With r2SCAN+rVV10, we obtain for Rb4ScPu3S8 (No. 166) a mean Bader atomic volume of rubidium of 27.4 Å^3, a mean Bader atomic volume of scandium of 10.8 Å^3, a mean Bader atomic volume of plutonium of 20.7 Å^3 and a mean Bader atomic volume of sulfur of 31.7 Å^3.

Calculations on AgSnTe3 (No. 12) with r2SCAN+rVV10 yield a g(E_F) of 0.16 per eV per atom.

Calculations on Ba2PdP2 (No. 12) with r2SCAN+rVV10 yield a barium 5d density of states at the Fermi energy per eV per barium atom of 0.27, a palladium 4d density of states at the Fermi energy per eV per palladium atom of 0.56 and a phosphorus 3p density of states at the Fermi energy per eV per phosphorus atom of 0.63.

Calculations on La2IrAuZn4 (No. 38) with DFT-r2SCAN yield an Au 5d orbital occupancy per atom of 9.6, an E_F-referenced center of mass of the occupied Au 5d partial DOS of -5.33 eV, a Zn 3d orbital occupancy per atom of 10 and an E_F-referenced center of mass of the occupied Zn 3d partial DOS of -7.31 eV.

With r2SCAN+rVV10, we obtain for C18H26 (P-1) a d_NN(C–H) of 1.08 Å and a closest C–C contact distance of 1.35 Å.

Calculations on V3Mn4Co (P4/mmm) with DFT-r2SCAN yield a vanadium 3d density of states at the Fermi energy per eV per vanadium atom of 0.60, a manganese 3d density of states at the Fermi energy per eV per manganese atom of 0.24 and a cobalt 3d density of states at the Fermi energy per eV per cobalt atom of 0.48.

With DFT-r2SCAN, we obtain for Hf2Rh4Pd2B (I4/mmm) a formation enthalpy of -0.87 eV per atom.

Calculations on C8H6CdClN3O3S (No. 4) with r2SCAN+rVV10 shifted to the HSE06 gap yield a long-wavelength refractive index of 1.77, a high-frequency relative permittivity of 3.13, a real refractive index (589 nm) of 1.80, a double refraction at long wavelengths of 0.181, a Δn at 589 nm of 0.205 and a constringence of 32.

Calculations on Y2TeS2 (No. 164) with r2SCAN+rVV10 yield a K_0 of 68 GPa.

With r2SCAN+rVV10, we obtain for magnesium gallium selenide (No. 166) an electric field gradient (EFG) V_zz at magnesium nuclei of -0.083 ×10²¹ V/m², an EFG asymmetry parameter η at the Mg site of 0.00, a Mg quadrupolar coupling constant C_Q (absolute value) of 0.401 MHz, a highest nuclear quadrupole resonance frequency of magnesium of 0.120 MHz, an electric field gradient (EFG) V_zz at gallium nuclei of -6.31 ×10²¹ V/m² and an EFG asymmetry parameter η at the Ga site of 0.00.

With r2SCAN+rVV10, we obtain for C13H13NO4 (No. 2) an energy above the ground-state hull of 172 meV atom⁻¹, a crystal binding energy relative to isolated atoms of 5.05 eV per atom and a ρ_calc of 1.51 g/cm^3.

Calculations on MnNiRuSi (No. 216) with DFT-r2SCAN yield a manganese 3d density of states at the Fermi energy per eV per manganese atom of 0.17, a nickel 3d density of states at the Fermi energy per eV per nickel atom of 0.22, a ruthenium 4d density of states at the Fermi energy per eV per ruthenium atom of 0.52 and a silicon 3p density of states at the Fermi energy per eV per silicon atom of 0.16.

Calculations on Y4RuPd3 (No. 123) with DFT-r2SCAN yield a d_NN(Y–Ru) of 2.95 Å and a d_NN(Y–Pd) of 3.00 Å.

With DFT-r2SCAN, we obtain for KSbBrF3 (No. 2) a m_h* (10° from b) of 2.2 m₀, an effective mass of holes at 5° to the a-axis of 5.9 m₀ and a hole mass 3° off the ab-plane normal of 30 m₀.

With DFT-r2SCAN, we obtain for Ca3Al2N4 (No. 15) a hole mass 9° off the ab-plane normal of 0.46 m₀, an effective hole mass parallel to b of 2.4 m₀ and an effective mass of holes at 9° to the a-axis of 7.4 m₀.

Calculations on La5Bi4S (No. 71) with r2SCAN+rVV10 yield an average QTAIM charge of La of 1.56 e, an average QTAIM charge of Bi of -1.58 e and an average QTAIM charge of S of -1.49 e.